First-principles data

Crystal & Symmetry & Method & Remark & Highest zone-center phonon frequency [cm⁻¹] \\
\hline
ordered PbZr0.5Ti0.5O3 & Pmm2 & DFT (r2SCAN) & without LO-TO splitting & 729 \\
SnBiBr & P3m1 & DFT-LDA & without LO-TO splitting & 140 \\